First-principles data

[r2SCAN+SOC] Sn3ZnZr5 (P63/mcm), relaxed using the r2SCAN functional: average Fermi velocity = 3.32 ×10⁵ m/s
[rev-vdW-DF2//r2SCAN+rVV10] α-AlF3(01-12) with a single AlF3 ad-unit, ligand transfer F* + TiCl4 → Cl* + TiFCl3, which hands Cl to the added Al atom (originally bonded to 5 F), 1.92 nm^2 surface supercell (remark: not checked against measurements): initial-state adsorption energy E_ads (negative values indicate binding) = -1.26 eV, overall reaction energy, separated reactants to separated products = 0.11 eV, energy of the adsorbed product state with respect to the separated reactants = -1.32 eV, energy of the desorbed gaseous product relative to its adsorbed state = 1.43 eV
[r2SCAN+rVV10] monoclinic (P21/c) ZrO2 with Gd on 6.25% of the cation sites, Ge on 3.12% of the cation sites and compensating vacancies on 1.56% of the O sites, stress-free, one quasi-random Zr29Gd2GeO63 cell (remark: not checked against measurements): arithmetic mean of the Voigt and Reuss bulk moduli = 167 GPa, isotropic aggregate shear modulus, (G_V + G_R)/2 = 84 GPa
[r2SCAN+rVV10] clean Si0.25Ge0.75(001)-(2×1) surface, pseudomorphically strained to Si (−3.0% strain), reaction Si2H6(g) → Si2H5* + H* (dissociative adsorption) at the two atoms of one dimer (bare Si and bare Si), periodic surface cell, 2.36 nm² (remark: this method missed its lab check on barriers; one random arrangement of the alloy): ΔE‡ (from the adsorbed state) = 0.27 eV, apparent barrier referenced to separated reactants = -0.37 eV, reverse activation energy = 2.13 eV, overall activation energy, largest rise from any state to a later one = 0.27 eV
[r²SCAN] Rh, substitutional Cr (remark: the same calculation in PBEsol missed its lab check): relaxation volume ΔV_rel = -0.7 Å^3, strain derivative of the formation energy under tensile biaxial strain in the (111) plane = 18 meV/%, ∂E_form/∂ε for [100] uniaxial loading with free lateral relaxation, tensile strain positive = 5 meV/%
[ωB97M-V/C-PCM//B3LYP-D4] In–O bond cleavage in In(OH)2(H2O)-OIn(OH)2(H2O) (a cluster model of In2O3) by H2O2 in aqueous solution with the reagent's O–O bond left intact, 3 additional explicit waters, etchant concentration 1 mol/L, via initial coordination of the entering group to the metal (remark: this method missed its lab check; the metal has fewer neighbors than in many solids, so may react far more easily than its film; the metal may hold too few waters; ωB97M-V's barriers on metals are below measured ones; forms with a further bridge, which can be much lower, were left out): Δ‡G at 25 °C (greatest increase from the reactants or any preceding local minimum) = 48.7 kJ mol⁻¹, log10 of the pseudo-first-order Eyring rate constant per bond in s⁻¹ at 25 °C and 1 mol/L etchant = 4.3
[r2SCAN on r2SCAN+rVV10 geometries] bare (0001)-oriented cobalt surface, reacted H2O2 (split into 2 × OH (on Co)), surface coverage 1.19 nm⁻² (remark: other products may be lower): adsorbate-modified work function = 3.99 eV
[r2SCAN+rVV10 with HSE06 band edges] Ge4Se3S (P-1), As on the Se site, ordered-alloy cell, site 2i, Ge coordination number 3, mean interatomic distance to these Ge atoms 2.57 Å (remark: this method missed its lab check): highest thermodynamically stable charge state = 0.00 e, minimum stable charge state = -1 e
[HSE06] InGaZnO4 with an amorphous structure, O vacancy holding one H (charge 0; as H on metal; the missing O was bonded to 1 In and 3 Zn; nearest metals In at 1.6 Å, Zn at 2.2 Å, Zn at 2.3 Å, Zn at 3.0 Å and In at 3.2 Å) (remark: not checked against measurements; a learned potential made the glass; it may ionize in a larger cell): energy with respect to the mean of the two adjacent charge states (positive means this state is never stable) = 0.76 eV
[transition-state theory on r2SCAN+rVV10] β-Si3N4(0001) with 6.0 OH and 6.0 NH per nm², reaction O-H* + Ru(tmm)(CO)3 → O-Ru(CO)3(tmm·H)* (Ru(tmm)(CO)3 = tricarbonyl(trimethylenemethane)ruthenium) at a full inhibitor layer of (dimethylamino)trimethylsilane (bound by SiMe3(NMe2) + H* → SiC3H9* + C2H7N; 2.0 per nm²), 1.50 nm² cell, gas at 10 Pa (remark: not checked against measurements; no saddle was found; the product can fall back, so it assumes a further step that takes 1 s; the products lie above the transition state; the slab has a lower form; with estimated vibrations): log10 of the net turnover frequency in s⁻¹ at 150 °C, neglecting competing reactions = -34.2, log10 of the net turnover frequency in s⁻¹ at 250 °C, neglecting competing reactions = -30.4, log10 of the net turnover frequency in s⁻¹ at 350 °C, neglecting competing reactions = -27.8
[HSE06] monoclinic (P21/c) ZrO2 where La and Ga occupy 3.12% and 3.12% of the cation sites and compensating vacancies occupy 1.56% of the O sites, fully relaxed, single Zr30LaGaO63 SQS (remark: not checked against measurements): mean optical dielectric constant = 4.48
[RPBE] a 3-atom Sn cluster on TiN(111), with a full layer of NH in the places of the next N, unreacted with the surface (remark: the same calculation in r2SCAN+rVV10 missed its lab check; an idealized termination): energy of the heaped or upright form less the flat-lying form = 0.00 eV
[r²SCAN] Al (Fm-3m), unsupported (111) film with a thickness of 1.38 nm, made, 6 monolayers, 300 K, transport along [10-1] (remark: not checked against measurements): width-normalized ballistic conductance at ΔE_F = -0.2 eV = 23.0 G₀/nm, width-normalized ballistic conductance at ΔE_F = -0.1 eV = 24.0 G₀/nm, width-normalized ballistic conductance at ΔE_F = +0.1 eV = 23.3 G₀/nm, width-normalized ballistic conductance at ΔE_F = +0.2 eV = 22.2 G₀/nm
[r2SCAN+rVV10] phosphosilicate glass (PSG) with P:Si = 1:8 (Si32P4O74 model), reaction P-O + H2O → P-OH + H-O of one molecule with one P-O bond, single representative site, bond length 1.57 Å, bond angle 132° at the leaving O, nearest neighbors 4 O for the attacked P and 1 P and 1 Si for the leaving O (remark: this method missed its lab check on reaction energies; the glass is a bond-switching model): Gibbs free energy of reaction at 25 °C with each gas at 1 bar = 0.51 eV, Gibbs free energy of reaction at 400 °C with each gas at 1 bar = 1.12 eV, Gibbs free energy of reaction at 900 °C with each gas at 1 bar = 1.88 eV
[HISS] an O vacancy with added 2 H near the interface of amorphous Al2O3 on amorphous InGa3Zn2O8, 0.4 Å into the amorphous Al2O3 from interface 2 (remark: one site in one model; includes a wider rearrangement of the stack; a lower structure may be missing; the passivant doesn't stay bonded at the defect; an unsure charge correction; not checked against measurements): passivation energy gain relative to 2 free H atoms (positive = bound), for the Fermi level at E_V in a-InGa3Zn2O8 = 11.45 eV, binding energy of 2 H relative to free atoms (positive = bound), with the Fermi level at midgap of amorphous InGa3Zn2O8 = 7.64 eV
[harmonic transition-state theory on optB88-vdW//rev-vdW-DF2] Ta(CH3)I4* → TaI4* + CH3* on Al-terminated Al3Ta(110) (remark: the same calculation in rev-vdW-DF2 missed its lab check on barriers): log10 of the rate constant of the forward reaction in s⁻¹ at 200 °C = 9.7, log10 of the rate constant of the forward reaction in s⁻¹ at 300 °C = 10.2, log10 of the rate constant of the forward reaction in s⁻¹ at 400 °C = 10.5, log₁₀(k_−1/s⁻¹), reverse step, per site with θ = 1 for each reacting adsorbate, T = 300 °C = -0.1
[RPBE ΔSCF on r2SCAN+rVV10 geometries] Ir(111), with a quarter layer of O in fcc hollows (2×2), C atom (bonded to 3 H and N; one of 8 alike) of intact adsorbed Sn(NMe2)4, coverage 0.98 per nm² (remark: its lab check passed, but had no case like this; partly dissociated, with a bond stretched by over 18%): C 1s core-electron binding energy (CEBE) from E_F on a scale anchored to one measured line = 284.32 eV
[CCSD(T)//ωB97X-D3(BJ)] gaseous Se(OH)2, name: dihydroxoselenium (remark: not checked against measurements): first vertical ionization energy = 9.21 eV, adiabatic ionization energy = 8.83 eV, EA (adiabatic) = 0.64 eV, vertical detachment energy (VDE) of the anion = 2.58 eV
[HSE06] Si, interstitial Ag, using elemental reference phases for the atomic chemical potentials (remark: a lower state may be missing; not checked against measurements): E_form (E_F at midgap) = 2.40 eV, defect charge state q (E_F at midgap) = 1 e, formation energy at the VBM for charge state +1 = 1.83 eV
[ωB97M-V//PBE0-D3(BJ)] gaseous ReBr5: E(BS singlet) − E(triplet) = 30.5 kJ mol⁻¹
[r2SCAN + Landauer transport] fcc Ir(111) / Mo-terminated A15 Mo3Si(001) junction, sequence from the lowest layer up, 15:4 near-coincidence of surface cells, strains within 1.1%, 14° rotation between one crystal's close-packed rows and the next's (remark: this method missed its lab check on sharp joins of pure metals; an idealized interface; may not be converged): RA = 1.45 fΩ m², mean electron reflection probability for incidence from the lower Ir = 77.4 %, mean electron reflection probability for incidence from the upper Mo3Si = 46.9 %, Landauer conductance per unit area = 0.4292 ×10¹⁵ S/m²
[LAK on r2SCAN geometries] amorphous In-Ga-Zn-O (In:Ga:Zn = 2:2:1), H atom (neighbours In at 2.27 Å (which has 4 O), In at 2.35 Å (6 O); nearest O at 2.10 and 2.27 Å) with the most spin in its sphere at interstitial H (charge 0; as H on metal; nearest metals In at 2.3 Å, Ga at 2.3 Å, In at 2.4 Å, Ga at 2.4 Å and Ga at 2.9 Å) (remark: a learned potential made the glass; this form is never the stable one in HSE06): integrated s spin density within the atom's PAW sphere = 0.308 electrons
[r2SCAN+rVV10] AlEt3 adsorbed on hydroxylated wurtzite ZnO(10-10), with 3.0 terminal OH, 3.0 bridging OH and 3.0 H2O per nm², adsorbed as the whole molecule, 0.75 per square nanometre (remark: a bond of the surface opens): E_def(surface) = 0.66 eV, deformation energy of the adsorbate = 0.47 eV, interaction energy (E_int) of the distorted fragments, adsorbate and surface = -2.96 eV, nonlocal dispersion contribution to the adsorption energy = -0.54 eV
[HSE06-D3//r2SCAN+rVV10] Hf(NEtMe)4 adsorbed on fluorinated monoclinic HfO2(-111), with 18.3 F per nm², adsorbed as the whole molecule, 0.76 per square nanometre (remark: not checked against measurements; the surface is metastable, as it has a lower form; a bond of the surface opens): E_slab+ads − E_slab − E_ads,free = -2.04 eV